Task: estimate the rev-vdW-DF2//r2SCAN+rVV10 result for the reaction O-H* + MoO2Cl2 → O-MoO2Cl* + HCl at a full inhibitor layer of (dimethylamino)trimethylsilane (bound by SiMe3(NMe2) + H* → SiC3H9* + C2H7N; 2.8 per nm²) on amorphous SiO2 with 4.1 OH per nm² (1.45 nm² cell) (remark: not checked against measurements; one patch of a glass that a learned potential made; the slab has a lower form).
Answer: saddle-point energy relative to the isolated reactants 0.99 eV, ΔE‡ (from the adsorbed state) 1.36 eV, reaction energy to the adsorbed products, relative to the separated reactants 0.32 eV and reaction energy from the separated reactants to the separated products 0.50 eV

Task: estimate the r2SCAN on r2SCAN+rVV10 geometries result for the reaction Al-O + CH3OH → Al-OCH3 + H-O of one molecule with one Al-O bond in Al2O3 (amorphous) (one bond chosen for a low-lying TS, d(Al–O) = 1.73 Å, ∠Al–O–Al = 127° and 134° from this bond, 4 O on the attacked Al, 3 Al on the leaving O) (remark: barely checked against measurements; a learned potential made the glass; other bonds change too; probably about 0.2 eV too low, to judge by coupled cluster on molecules; the search is unsure in glasses with a metal; the attacked bond doesn't fully break; includes a lasting rearrangement of the glass).
Answer: transition state energy ETS (referenced to the free gas and pristine glass) 1.65 eV

Task: estimate the rev-vdW-DF2//r2SCAN+rVV10 result for the reaction [C4H7O2]* + Ru(EtCp)2 → EtCp* + [C4H7O2]Ru(EtCp) (Ru(EtCp)2 = bis(ethylcyclopentadienyl)ruthenium) at a full inhibitor layer of butanoic acid (bound by nPrCOOH + NH2* → C4H7O2* + NH3; 4.3 per nm²), less one molecule per cell, on non-crystalline Si3N4 with 4.3 surface NH2 and 4.3 surface NH per square nanometer (simulation cell cross-section 1.16 nm²) (remark: not checked against measurements; from a constrained structure, not a true saddle; its edge-sharing tetrahedra may be unusually reactive; one patch of a glass that a learned potential made; the slab has a lower form).
Answer: saddle-point energy relative to the isolated reactants 4.61 eV and ΔE‡ (from the adsorbed state) 5.30 eV

Task: estimate the r2SCAN+rVV10 result for the reaction O-H* + HfCp2Cl2 → O-Hf(C5H5)2Cl* + HCl (HfCp2Cl2 = dichlorobis(cyclopentadienyl)hafnium) at a full inhibitor layer of acetic acid (bound by AcOH + OH* → C2H3O2* + H2O; 6.7 per nm²), less one molecule per cell, on a-HfO2 slab with 6.7 surface OH per nm² (simulation cell cross-section 1.19 nm²) (remark: not checked against measurements; a lower path may exist; a surface atom is drawn up, over an unknown barrier; an unconfirmed saddle; one patch of a glass that a learned potential made).
Answer: saddle-point energy relative to the isolated reactants 1.24 eV, ΔE‡ (from the adsorbed state) 2.01 eV and ΔE‡ shift of the TS level by the inhibitor (inhibited − uninhibited, best site on each) 1.80 eV

Task: estimate the r2SCAN+rVV10 result for the reaction AlMe3 → C3H8Al* + H* (by C-H scission; AlMe3 = trimethylaluminium) at a full inhibitor layer of acetic acid (bound by AcOH → C2H3O2* + ½ H2; 7.4 per nm²), less one molecule per cell, on clean W(110) (simulation cell cross-section 1.48 nm²) (remark: not checked against measurements; the inhibitors move aside, over an unknown barrier).
Answer: saddle-point energy relative to the isolated reactants 0.26 eV, ΔE‡ (from the adsorbed state) 0.71 eV, ΔE‡ shift of the TS level by the inhibitor (inhibited − uninhibited, best site on each) 2.08 eV and reaction energy to the adsorbed products, relative to the separated reactants -0.39 eV

Q: What does optB88-vdW//r2SCAN+rVV10 give for the reaction [C6H6N]* + TiCl4 → Cl* + [C6H6N]TiCl3 at a full inhibitor layer of aniline (bound by aniline → C6H6N* + ½ H2; 4.5 per nm²) on bare TiN(100) surface (simulation cell cross-section 1.78 nm²) (remark: not checked against measurements; from a constrained structure, not a true saddle; the true top may be higher)?
A: The saddle-point energy relative to the isolated reactants is 2.02 eV.

Q: What does r2SCAN+rVV10 give for the reaction HfCp(NMe2)3 → Hf(C5H5)(NMe2)2* + NMe2* (HfCp(NMe2)3 = (cyclopentadienyl)tris(dimethylamido)hafnium) at a full inhibitor layer of butylphosphonic acid (bound by BuPO3H2 → PC4H10O3* + ½ H2; 5.7 per nm²) on bare Ru(0001) (1.57 nm² cell) (remark: not checked against measurements; a surface atom is drawn up, over an unknown barrier; the reference layer relaxed to a lower form; the top may be a constrained point on the way into the layer)?
A: The saddle-point energy relative to the isolated reactants is 6.04 eV and the ΔE‡ shift of the TS level by the inhibitor (inhibited − uninhibited, best site on each) is 8.53 eV.

Task: estimate the r2SCAN on r2SCAN+rVV10 geometries result for the reaction Si-CH3 + HCl → Si-Cl + CH4 of one molecule with one Si-CH3 bond in hydrogenated amorphous silicon carbide (SiC:H) with 42% H (modelled as Si40C44H60) (at one 1.89 Å bond picked as typical, with the attacked Si bonded to 4 C, and the leaving C to 3 H and 1 Si at angles of 111°, 111° and 112° to the bond) (remark: barely checked against measurements; the glass is a bond-switching model; probably about 0.2 eV too low, to judge by coupled cluster on molecules).
Answer: transition state energy ETS (referenced to the free gas and pristine glass) 1.73 eV and barrier to reaction from the molecule's energetically most favourable state beside the bond 0.73 eV

Task: estimate the rev-vdW-DF2//r2SCAN+rVV10 result for the reaction Ru(tmm)(CO)3 → Ru(CO)3* + tmm* (Ru(tmm)(CO)3 = tricarbonyl(trimethylenemethane)ruthenium) at a full inhibitor layer of CF3COOH (bound by CF3COOH → C2O2F3* + ½ H2; 6.1 per nm²) on clean Cu(111) (simulation cell cross-section 1.48 nm²) (remark: not checked against measurements; a surface atom is drawn up, over an unknown barrier; from a constrained structure, not a true saddle).
Answer: saddle-point energy relative to the isolated reactants 3.13 eV, ΔE‡ (from the adsorbed state) 3.39 eV and ΔE‡ shift of the TS level by the inhibitor (inhibited − uninhibited, best site on each) 3.14 eV